Simulation summary

| Compound | Symmetry | Case | Method | Result |
|---|---|---|---|---|
| Y2InN3 | P-3m1 | - | DFT (r2SCAN) | lowest zone-centre optic mode frequency (negative when imaginary) 96.42 cm⁻¹; direction-averaged optical dielectric constant 7.959 |
| beta-quartz silicon(IV) oxide | - | +4.5% shear deformation between [11-20] and [1-100] | non-SCC DFTB (tight binding) | ΔE vs. the undeformed cell 4.572 meV/atom; stress in shear 2.511 GPa |